crystal & case & functional & remark & relative energy (polar Pca2_1 film = 0) [meV per formula unit] \\
\hline
polar orthorhombic Hf0.5Zr0.5O2 (space group 29) with cation-site Ba at 3.12% and compensating O vacancies on 1.56% of the O sublattice & clamped to the polar phase's (001) plane at +1% biaxial strain, in its own lowest orientation, one quasi-random Zr16Hf15BaO63 cell & r²SCAN & not checked against measurements & -5.4 \\
anion-doped polar o-Hf0.5Zr0.5O2 with 3.12% of the anion sites occupied by N and 1.56% of the O sites vacant as charge compensation & clamped to the polar phase's (111) plane at +2% biaxial strain, in its own lowest orientation, one quasi-random Hf16Zr16O61N2 cell & HSE06 on r2SCAN+rVV10 geometries & not checked against measurements & 0.0 \\
polar orthorhombic ZrO2 (space group 29) with cation-site La at 12.5% and compensating O vacancies on 3.12% of the O sublattice & clamped to the polar phase's (001) plane at +2% biaxial strain, in its own lowest orientation, one quasi-random Zr28La4O62 cell & r²SCAN & not checked against measurements; the polar phase is strongly distorted; the best-oriented polar phase is strongly distorted & -15.8 \\
t-ZrO2:La (P42/nmc) with 6.25% La on the cation sublattice and 1.56% charge-compensating V_O on the O sublattice & clamped to the polar phase's (111) plane at +2% biaxial strain, in its own lowest orientation, one quasi-random Zr30La2O63 cell & r2SCAN+rVV10 & this method missed its lab check; the tetragonal cell is distorted, and is tetragonal only on average & -5.4 \\